Simulation summary

Compound & Space group & Case & experiment & Theory & Remark & Theoretical band gap [eV] \\
\hline
orthorhombic SbPOCl$_{8}$ & Pnma & - & - & r2SCAN+D3(BJ) & - & 2.4 \\
tetragonal Ba$_{2}$TiSnO$_{6}$ & P4/mmm & P4/mmm site ordering, fraction of unlike pairs = 33% & - & r²SCAN & - & 2.2 \\
tetragonal BaPbCoGe$_{2}$ & I4mm & lattice parameters set to BaPbRhGe$_{2}$ values & - & HSE & - & 0.0 \\
orthorhombic Fe$_{3}$Co$_{3}$Ni$_{2}$ & Fmmm & - & - & PBEsol+DMFT & - & 0.0 \\
Ti2GeAs3 & P-4m2 & - & - & HSE & - & 0.0 \\
FeCo2Ga3 & P4/mmm & +1% biaxial strain in the (001) plane & - & r²SCAN & - & 0.0 \\
Al5N2Sb3 & Cm & - & - & r²SCAN & - & 0.0 \\
orthorhombic C$_{2}$Cl$_{4}$N$_{3}$P & Cmcm & at a pressure of 8 GPa & - & GW (G₀W₀@HSE06) & - & 5.6 \\
rhombohedral elemental mercury & - & - & band gap 0 eV (solid, a metal, no gap) & HSE03 & - & 0.0 \\
orthorhombic Ba$_{2}$Bi$_{2}$O$_{5}$ & Ima2 & - & - & SCAN & - & 1.6 \\
monoclinic C$_{26}$H$_{16}$O$_{2}$ & P2$_{1}$/c & +2% equibiaxial strain in (010) & - & r2SCAN+D3(BJ) & - & 2.0 \\
monoclinic Ag$_{2}$ZnGa$_{2}$S$_{5}$ & Cm & lattice parameters set to Ag$_{2}$ZnIn$_{2}$S$_{5}$ values & - & HSE & - & 1.4 \\
monoclinic PtAuO$_{2}$ & P2/m & -2% axial strain in the [001] direction & - & HSE & - & 0.0 \\
rhombohedral Mg$_{2}$NiGaO$_{6}$ & R3 & lattice parameters set to Mg$_{2}$PtGaO$_{6}$ values & - & r²SCAN & - & 0.0 \\
monoclinic Rb$_{2}$K$_{2}$AuBr$_{2}$Cl & P2/m & +2.4% equibiaxial strain in (001) & - & BEEF-vdW & - & 3.3 \\
C10H8I2N2Pt & C2/c & at 1.5 GPa & - & DD-r2SCANH & - & 3.2 \\
oxammite (C$_{2}$H$_{10}$N$_{2}$O$_{5}$) & - & +1.6% equibiaxial strain in (100) & - & HSE06+D3 & - & 5.1 \\
rhombohedral CS$_{14}$ & R$\bar{3}$m & +3% equibiaxial strain in (0001) & - & HSE06+D3 & - & 3.6 \\
cubic MgAu$_{2}$Al & Fm$\bar{3}$m & - & - & HSE & - & 0.0 \\
trigonal Pt$_{2}$Al$_{3}$ & P$\bar{3}$m1 & +2% axial strain in the [11$\bar{2}$0] direction & - & HSE12s & - & 0.0 \\
trigonal VTaSiC$_{3}$ & P3m1 & uniaxially strained by +1% along [1$\bar{1}$00], zero transverse strain & - & HSE & - & 0.0 \\
triclinic PdPtSe$_{2}$O$_{6}$ & P$\bar{1}$ & -2% axial strain in the [001] direction & - & r2SCAN+rVV10 & - & 1.2 \\
orthorhombic MnFe$_{14}$Si & Cmmm & - & - & r²SCAN & - & 0.0 \\
orthorhombic CePt & Cmcm & - & band gap 0 eV (CrB type, a metal, no gap) & GGA-PBEsol & - & 0.0 \\
delta-Sb$_{2}$Te & - & +4.5% [11$\bar{2}$0]/[1$\bar{1}$00] shear strain & - & r2SCAN-L & - & 0.0 \\
AsFCl₂ & Cm, No. 8 & pressure: 1 GPa & - & r2SCAN+D3(BJ) & doubtful: it relaxed to a cell whose proportions differ from the given one's by over 8% & 3.9 \\
cubic thallium(I) bromide & Pm$\bar{3}$m & - & band gap 2.66 eV (CsCl structure, 4.2 K, indirect, X6+ to R6-) & GW (G₀W₀@HSE06) & - & 3.5 \\
rhombohedral Al$_{7}$P$_{2}$AsSb$_{4}$ & R3m & lattice parameters set to Ga$_{7}$P$_{2}$AsSb$_{4}$ values & - & HSE & - & 1.0 \\
cubic sodium tantalum oxide & Pm$\bar{3}$m & - & NaTaO3 (orthorhombic perovskite, Pnma): band gap 4.0 eV & TASK & - & 3.4 \\
monoclinic Sc$_{2}$GeO$_{5}$ & C2/c & +2% axial strain in the [010] direction & - & r²SCAN & - & 4.9 \\
orthorhombic CdMg$_{3}$S$_{3}$Se & Amm2 & - & - & HSE06@PBE & - & 2.9 \\
cubic ZrFeCo$_{4}$ & F$\bar{4}$3m & -3.6% equibiaxial strain in (001) & - & r²SCAN & - & 0.0 \\